reaction (CH3)2NNH2* → N(CH3)2* + NH2* on Ru(0001) precovered with 1.9 (MeCp) per nm², 1.59 nm² cell; rev-vdW-DF2; breaking N–N bond length in the transition state: 1.85 Å; rigid-slab imaginary frequency at the first-order saddle point, given as a positive number: 414 cm-1; Q_ads^TS (Bader, net): -0.12 e; E_ZPE(TS) − E_ZPE(IS): -0.09 eV